DFT results

* Si(100)-(2×1) with two H atoms per dimer, one at each end, surface Si atom (bonded to H and 2 Si, and to Sn of the adsorbate; 0.1 Å above the adsorbate-free surface's top heavy atom) beside reacted Sn(NMe2)4 (split into C6H18N3Sn (on Si) and C2H6N (on Si)), 0.85 nm⁻² coverage: r2SCAN+rVV10 (remark: other products may be lower) bond distance R(Si–H) 1.50 angstrom, internuclear distance of the silicon-silicon bond 2.36 angstrom, d(Si–Sn_ads) 2.62 angstrom